| compound | symmetry | functional | result |
|---|---|---|---|
| LiIrS2 | P-3m1 | TM | hole eff. mass (directional harmonic avg.) 0.760 m_0 |
| HfAl<sub>2</sub>F<sub>8</sub> | #12 | LDA | hole eff. mass (directional harmonic avg.) 2.004 m_0 |
| Cu<sub>3</sub>Ag | #25 | WC | calculated band gap 0.0 eV |
| Nb<sub>3</sub>C<sub>2</sub> | #63 | SevenNet-l3i5 (machine-learned potential) | volume 13 Å³/atom |